First-principles data

r2SCAN molecular dynamics gives the recoil ejection of Br from the surface of a-HfO2 with 6.7 OH per nm², modified by swapping OH for Br at 0.8 per nm² (one trajectory with 5.808 eV imparted along the outward normal to the topmost atom, Br, held to the surface by 1 Br-Hf bond, 1.19 nm² surface cell at 0 K) (remark: a learned potential made the glass) a F_restoring on Br at t = 14.8 fs of 1.45 eV/Å, a F_restoring on Br at t = 28.3 fs of 1.49 eV/Å, a F_restoring on Br at t = 44.8 fs of 1.26 eV/Å, a F_restoring on Br at t = 61.3 fs of 1.07 eV/Å and a F_restoring on Br at t = 79.3 fs of 0.87 eV/Å.